* amorphous Si3N4 film surface with NH2 and NH site densities of 4.3 and 4.3 nm⁻², respectively, reaction PhSH → SPh* + H* (by S-H scission, opening one of the surface's Si-N bonds; PhSH = benzenethiol), 1.16 nm² periodic slab model: ωB97M-V//r2SCAN+rVV10 (remark: not checked against measurements; its edge-sharing tetrahedra may be unusually reactive; one patch of a glass that a learned potential made; the slab has a lower form) reaction energy (from the separated reactants to the adsorbed products, with the surface annealed) -0.72 eV
* amorphous Al2O3 surface bearing 7.2 OH groups per nm², reaction MoOF4 → MoOF3* + F* at a full inhibitor layer of (dimethylamino)trimethylsilane (bound by SiMe3(NMe2) + H* → SiC3H9* + C2H7N; 2.7 per nm²), less one molecule per cell,, 1.11 nm² periodic slab model: optB88-vdW//r2SCAN+rVV10 (remark: not checked against measurements; one patch of a glass that a learned potential made; the slab has a lower form) reaction energy (from the separated reactants to the adsorbed products) -0.95 eV
* W(110) (clean surface), reaction Si2Cl6 → Si(SiCl3)Cl2* + Cl* at a full inhibitor layer of butanethiol (bound by BuSH → C4H9* + S* + ½ H2; 2.7 per nm²), 1.48 nm² periodic slab model: r2SCAN+rVV10 (remark: not checked against measurements) reaction energy (from the separated reactants to the adsorbed products) -0.09 eV
* amorphous SiN:H containing 20 at.% hydrogen (modeled as Si44N62H26), reaction Si-N + NH3 → Si-NH2 + H-N of one molecule with one Si-N bond, min. found across such bonds: r2SCAN+rVV10 (remark: this method missed its lab check on reaction energies; the glass is a bond-switching model; includes a lasting rearrangement of the glass) reaction energy (from the free gas and the empty glass, negative if favourable) -1.04 eV